[TASK] SiO2 on Si(001) (model 2), Si dangling bond (backed by three Si, a centre of the Pb family) near the interface, 1.1 Å into the Si from interface 1 (remark: one site in one model; the same calculation in HSE06 failed its lab check): effective correlation energy U for defect charge q = 0 = 1.12 eV
[DD-PBE0 + transition-state theory with r²SCAN prefactors] an O vacancy in amorphous In-Ga-Zn oxide (In:Ga:Zn = 3:1:1), 168-atom sample no. 7 (remark: a learned potential made the glass; not checked against measurements; the highest saddle's energy is only estimated; corrected for the glass's own relaxation): base-10 logarithm of the defect diffusivity in cm²/s at 100 °C in the +2 charge state = -13.0, base-10 logarithm of the defect diffusivity in cm²/s at 200 °C in the +2 charge state = -10.7, base-10 logarithm of the defect diffusivity in cm²/s at 300 °C in the +2 charge state = -9.1, base-10 logarithm of the defect diffusivity in cm²/s at 400 °C in the +2 charge state = -8.1
[ωB97M-V/SMD//B3LYP-D4] aqueous-phase rupture of the Si–O linkage by HF in aluminum silicate modeled as the cluster Si(OH)3-OAl(OH)2(H2O), plus 3 explicit H2O, etchant conc. 1 M, proceeding associatively (remark: this method missed its lab check; includes the metal's uptake of water; the metal may hold too few waters; forms with a further bridge, which can be much lower, were left out): relative electronic energy of the pre-reactive complex (separated reactants set to zero) = -71.4 kJ/mol, electronic energy of the first transition state (Si–F bond formation with 2 hydrogen transfers) with respect to the isolated reactants = -35.6 kJ/mol, first-intermediate (adduct) electronic energy relative to the free reactants = -49.7 kJ/mol, TS2 electronic energy (2 × H transfer, vs. free reactants) = -43.2 kJ/mol, ΔE_el(separated reactants → adduct IM2) = -70.4 kJ/mol, E_elec(TS3, H transfer) − ΣE_elec(isolated reactants) = -41.6 kJ/mol
[ωB97M-V//ωB97X-D3(BJ)] gaseous ZrF2(NMe2), name: (dimethylamido)difluorozirconium: Zr(4d) character of the attached electron's orbital at the anion's equilibrium geometry = 47 %, Zr(5s) character of the attached electron's orbital at the anion's equilibrium geometry = 47 %, excess-electron orbital weight outside the occupied free-atom shells (relaxed anion) = 5 %, rms radius of the anion orbital holding the extra electron after geometry relaxation = 2.3 angstrom
[LAK on r²SCAN geometries] 3C-SiC:Te (F-43m, [Te] = 1.5×10²¹ cm⁻³, 3.12% of Si sites), periodic doping, neutral charge state, lattice vectors held at pristine r2SCAN values, -43m symmetry at the dopant, SOC off (remark: not checked against measurements; another form is close in energy, and other methods may prefer it): v_doped/v_undoped (band velocity at the Fermi surface, supercell folding corrected) = 0.96, fraction of spectral weight remaining in the unfolded band at the Fermi surface (FS) = 82 %, Te-projected weight of the band at E_F = 19 %, site-projected band weight at the Fermi surface (replaced atom, before doping) = 2.3 %
[rev-vdW-DF2] SiHOC(CF3)(CHC(CF3)(O))* on Rh(211) (remark: some starts fell apart, so it may be short-lived): q_Bader(ads) = 0.00 e, work function change upon adsorption at one adsorbate per 1.78 nm² = 0.22 eV, highest harmonic vibrational frequency of the adsorbate = 3095 cm^-1
[DFT-r2SCAN] amorphous mixed oxide of indium, gallium and zinc in the atomic proportions 2:1:2, Ga atom (neighbours O at 1.84, 1.85 and 1.89 Å; nearest metal Zn at 3.12 Å; 1.8 Å from the defect) with the most spin in its sphere at an O vacancy (charge +1; the missing O was bonded to 2 In, 1 Ga and 1 Zn; nearest metals Ga at 1.8 Å, Zn at 1.9 Å, In at 2.7 Å, In at 2.8 Å and Zn at 3.3 Å) (remark: a learned potential made the glass; this form is never the stable one in HSE06): N_s↑ − N_s↓ in the atom's PAW sphere = 0.048 electrons, p-electron spin moment of the atom within its PAW sphere = 0.064 electrons, d spin density integrated over the atom's PAW sphere = 0.012 electrons
[HSE06 ΔSCF on r²SCAN+rVV10 geometries] bare Si(100) slab with p(2×2) dimer buckling, C atom (in C2H6Al; bonded to 3 H and Al; one of 2 alike) of reacted AlMe3 (split into C2H6Al (on Si) and CH3 (on Si)), adsorbate coverage of 0.85 per nm² (remark: its lab check passed, but had no case like this; other products may be lower): carbon 1s ionisation energy referred to the adsorbate-free surface's vacuum level after calibration against a single measured line = 288.06 eV
[DFT-r2SCAN] amorphous In-Ga-Zn oxide (In:Ga:Zn = 10:1:1), In atom (bonded to 5 O; 2.52 Å from the defect) at an O vacancy (charge 0; the missing O was bonded to 4 In; nearest metals In at 2.0 Å, In at 2.0 Å, In at 2.5 Å, In at 3.0 Å and Zn at 3.4 Å) (remark: such values missed their lab check, which had only other elements; a learned potential made the glass; it may ionize in a larger cell): ¹¹⁵In NQCC (C_Q) = -361 MHz, quadrupolar asymmetry parameter η_Q = 0.32
[HSE06 ΔSCF on r²SCAN+rVV10 geometries] HfO2(-111) (monoclinic, hydroxylated, 2.3 terminal OH nm⁻² + 2.3 bridging OH nm⁻²), surface Hf atom (bonded to 7 O; 1.8 Å below the adsorbate-free surface's top heavy atom) beside reacted BuPO3H2 (split into C4H10O3P (on Hf) and H (on O)), adsorbate coverage of 0.76 per nm² (remark: its lab check passed, but had no case like this; its calibration, in a metal, may not carry over; other products may be lower; less sure for a transition metal in a compound): hafnium 4f7/2 ionisation energy referred to the adsorbate-free surface's vacuum level after calibration against a single measured line = 21.46 eV
[r²SCAN+rVV10] bare Ru(0001) surface, reaction HfCp2Cl2 → Hf(C5H5)2Cl* + Cl* (HfCp2Cl2 = dichlorobis(cyclopentadienyl)hafnium) at a full inhibitor layer of (dimethylamino)trimethylsilane (bound by SiMe3(NMe2) → SiC5H14N* + ½ H2; 1.9 per nm²), supercell area of 1.57 nm² (remark: an unconfirmed saddle; the inhibitors move aside, over an unknown barrier): interatomic distance between the reacting hafnium and chlorine atoms at the transition state = 3.40 angstrom, interatomic distance between the reacting chlorine and ruthenium atoms at the transition state = 2.51 angstrom
[r²SCAN+rVV10] amorphous Al2O3 with 7.2 OH per nm², reaction [C6H5S]* + MoO2Cl2 → Cl* + [C6H5S]MoO2Cl at a full inhibitor layer of benzenethiol (bound by PhSH + OH* → C6H5S* + H2O; 2.7 per nm²), less one molecule per cell,, 1.11 nm² cell (remark: not checked against measurements; one patch of a glass that a learned potential made; the slab has a lower form): reaction energy from the separated reactants to the adsorbed products = -1.08 eV, net reaction energy with reactants and products at infinite separation = -0.24 eV
[DFT-r2SCAN] amorphous mixed oxide of indium, gallium and zinc in the atomic proportions 3:1:2, 11 O atoms (those within 4 Å of the defect) at an O vacancy holding one H (charge +1; as H on metal; the missing O was bonded to 2 In, 1 Ga and 1 Zn; nearest metals Zn at 2.0 Å, In at 2.1 Å, Ga at 2.3 Å, In at 2.5 Å and Zn at 3.2 Å) (remark: not checked against measurements; a learned potential made the glass; without the cell's charged background, about 0.2 eV higher per unit of positive charge): mean initial-state O 1s core-level shift (CLS) in binding energy vs. the same atoms without the defect = 0.23 eV
[DFT-PBEsol] Ti-doped Σ13 (431)[-111] symmetric tilt grain boundary of bcc Mo, areal solute density 0.99 atoms/nm² (remark: the same calculation in r2SCAN missed its lab check; the solute's site lies off the boundary plane): E_seg at the most stable site (reference: most stable site in bulk Mo, negative = bound) = -0.01 eV
[PBE0-D3(BJ)//ωB97X-D3(BJ)] Ta + H dissociation channel of the isolated TaH molecule (remark: not checked against measurements; a ground state's spin is unsure; an atom's spin-orbit lowering may be too small): bond strength (BDE, 0 K) = 2.32 eV
[HISS] one added water molecule (whole or as two hydroxyls) in amorphous In-Zn oxide (In:Zn = 1:1), at a site beside a void where it rests at charge 0 as two hydroxyls, with O bonded to Zn at 1.99 Å, Zn at 2.12 Å, Zn at 2.47 Å, and O bonded to Zn at 2.02 Å, In at 2.22 Å, Zn at 2.36 Å (remark: a learned potential made the glass; not checked against measurements, and a related check on crystals missed; one site in one model): total energy of the two-hydroxyl configuration minus that of the molecular configuration = -1.03 eV